Q: What does HSE06 hybrid DFT give for Cu<sub>2</sub>SiSe<sub>3</sub> [Cmc2<sub>1</sub>]?
A: The computed energy gap is 1.70 eV.

Q: What does r2SCAN meta-GGA give for Sc<sub>12</sub>Ni<sub>5</sub>Ga [Immm]?
A: The width of the photon-energy range with hyperbolic dispersion is 0.00 eV and the mean interband ε″ (800–2500 nm) is 38.

Task: estimate the r2SCAN+U shifted to the HSE06 gap result for Na<sub>2</sub>NiPtO<sub>4</sub> [P2/m].
Answer: computed absorption threshold measured from the band-gap energy 0.58 eV, lowest photon energy with direct absorption coefficient α<sub>dir</sub> ≥ 10 μm⁻¹ 4.12 eV, direct absorption coefficient at 589 nm 0.00 per μm and ideal solar conversion efficiency of a 0.5 micron thick PV cell without phonon-assisted absorption 2.6 %

Task: estimate the r2SCAN meta-GGA result for LiCeIrH<sub>6</sub> [F-43m].
Answer: DOS at the Fermi level (SOC included) 0.34 per eV per atom

Q: What does r2SCAN meta-GGA give for In<sub>2</sub>Ga<sub>4</sub>Al [Cmmm]?
A: The number of 4p electrons per gallium atom in filled states is 1.8, the band center ε_4p − E<sub>F</sub> of occupied Ga states is -4.30 eV, the number of 3p electrons per aluminum atom in filled states is 1.9 and the band center ε_3p − E<sub>F</sub> of occupied Al states is -4.81 eV.

Task: estimate the HSE06 hybrid DFT result for C<sub>8</sub>H<sub>12</sub>N<sub>6</sub>NiO<sub>2</sub>S<sub>2</sub> [P2<sub>1</sub>/c].
Answer: computed energy gap 5.27 eV

Q: What does r2SCAN meta-GGA give for Cu<sub>8</sub>Zn<sub>2</sub>Ga [Immm]?
A: The D(E<sub>F</sub>) is 0.31 per eV per atom.

Q: What does r2SCAN+rVV10 give for Ga2 S1 Se1 Te1 [Cc]?
A: The Pugh's ratio B/G is 1.74, the longitudinal wave speed c<sub>L</sub> is 3.55 km/s, the sound velocity v<sub>T</sub> (shear mode) is 2.03 km/s, the average sound velocity is 2.25 km/s, the θ<sub>D</sub> is 227 K and the minimum phonon thermal conductivity is 0.48 W/mK.

Task: estimate the r2SCAN+rVV10 result for Ba<sub>2</sub>AgZn<sub>3</sub>Sb<sub>4</sub> [P-4m2].
Answer: reflectivity (450 nm) 50 %, reflectivity (550 nm) 45 %, reflectivity (633 nm) 41 % and reflectivity (650 nm) 41 %

Task: estimate the r2SCAN meta-GGA result for La<sub>2</sub>Co<sub>2</sub>Cl [P-6m2].
Answer: formation energy -0.83 eV atom⁻¹

Q: What does r2SCAN+rVV10 shifted to the HSE06 gap give for RuI3Cl [Cmcm]?
A: The refractive index n<sub>a</sub> at 589 nm is 2.28, the b-axis refractive index at 589 nm is 2.22 and the refractive index n<sub>c</sub> at 589 nm is 2.72.

Q: What does r2SCAN meta-GGA give for BaPdO<sub>2</sub> [P4/mmm]?
A: The L* value is 46, the a* coordinate in CIELAB color space is -2, the b* is -10 and the metric chroma C*<sub>ab</sub> is 10.

Q: What does r2SCAN meta-GGA give for Li<sub>3</sub>Pd<sub>4</sub>Ge [I4/mmm]?
A: The average Bader volume of Li is 3.0 Å3, the average Bader volume of Pd is 20.6 Å3 and the average Bader volume of Ge is 13.9 Å3.

Q: What does r2SCAN meta-GGA give for Rb<sub>2</sub>LiCoH<sub>6</sub> [P-3m1]?
A: The computed energy gap is 2.70 eV.

Task: estimate the r2SCAN meta-GGA result for Ni<sub>4</sub>Rh<sub>3</sub>Ir<sub>2</sub> [C2/m].
Answer: Ir local moment 0.33 μ_B

Q: What does r2SCAN meta-GGA give for PaSc<sub>3</sub>Ru<sub>3</sub> [R3m]?
A: The principal component of the electric field gradient at the scandium site is 4.24 ×10²¹ V/m², the electric field gradient asymmetry η at the scandium nucleus is 0.49, the unsigned quadrupole coupling constant (QCC) of Sc is 22.6 MHz, the highest ν<sub>NQR</sub>(Sc) is 4.71 MHz, the principal component of the electric field gradient at the ruthenium site is 14.5 ×10²¹ V/m² and the electric field gradient asymmetry η at the ruthenium nucleus is 0.21.

Task: estimate the r2SCAN meta-GGA result for MoFeIr6 [P4/mmm].
Answer: magnitude of m<sub>s</sub>(Fe) with SOC 3.38 μ_B

Task: estimate the r2SCAN meta-GGA result for HfTa<sub>5</sub>Mn<sub>6</sub> [Cmmm].
Answer: mean interband ε″ (800–2500 nm) 11

Q: What does r2SCAN meta-GGA give for Y<sub>2</sub>HfZrP<sub>4</sub> [P2/m]?
A: The average volume per atom is 20.2 Å3/atom.

Q: What does r2SCAN+rVV10 give for Sr<sub>3</sub>Pb<sub>2</sub>SnSe<sub>6</sub> [C2/m]?
A: The Sn–Se nearest-neighbor distance is 3.06 angstrom, the Pb–Se nearest-neighbor distance is 3.08 angstrom and the Sr–Se nearest-neighbor distance is 3.09 angstrom.

Q: What does r2SCAN meta-GGA give for ScPdPt [P6<sub>3</sub>/mmc]?
A: The imaginary dielectric function ε<sub>2</sub> (interband only) at 3 eV is 19 and the imaginary dielectric function ε<sub>2</sub> (interband only) at 5 eV is 11.

Task: estimate the r2SCAN meta-GGA result for Zr<sub>2</sub>Co<sub>3</sub>Ni [R-3m].
Answer: zirconium 4d density of states at the Fermi energy per eV per zirconium atom 0.95, cobalt 3d density of states at the Fermi energy per eV per cobalt atom 0.69 and nickel 3d density of states at the Fermi energy per eV per nickel atom 0.48

Q: What does r2SCAN meta-GGA give for VWMn<sub>2</sub> [P4/mmm]?
A: The D(E<sub>F</sub>) is 0.77 per eV per atom.

Q: What does r2SCAN+rVV10 give for C<sub>10</sub>H<sub>6</sub>CoN<sub>6</sub>NaO<sub>8</sub> [P-1]?
A: The shear modulus of elasticity is 12.0 GPa, the elastic modulus (E) is 31.0 GPa, the Poisson's ratio ν is 0.30, the density is 2.12 g/cm^3, the bulk modulus B is 22.1 GPa and the universal elastic anisotropy (A<sub>U</sub>) is 4.6.